Calculations on an O atom (bonded to 3 In; 3.07 Å from the defect) at an O vacancy (charge +2; the missing O was bonded to 2 In and 2 Zn; nearest metals In at 2.0 Å, Zn at 2.5 Å, In at 2.6 Å, Zn at 3.1 Å and Zn at 3.3 Å) in amorphous InGaZnO4 of low density (5.53 g/cm³) with DFT-r2SCAN (remark: not checked against measurements; a learned potential made the glass; includes a lasting rearrangement of the glass; without the cell's charged background, about 0.2 eV higher per unit of positive charge; with the core hole its sign may differ) yield an O 1s BE shift (initial state only) vs. mean O BE of the defect-free film of -0.20 eV and an initial-state ΔBE(O 1s) vs. the same atom without the defect of 0.41 eV. Calculations on an O atom (bonded to 3 In and 1 Zn; 2.72 Å from the defect) at interstitial H (charge +1; as a hydroxyl; nearest metals In at 2.3 Å, Zn at 2.5 Å, In at 2.6 Å, In at 2.6 Å and In at 2.9 Å) in a-InZnO (In:Zn = 1:1) with DFT-r2SCAN (remark: not checked against measurements; a learned potential made the glass; without the cell's charged background, about 0.2 eV higher per unit of positive charge; with the core hole its sign may differ) yield an O 1s BE shift (initial state only) vs. mean O BE of the defect-free film of 0.02 eV and an initial-state ΔBE(O 1s) vs. the same atom without the defect of 0.01 eV.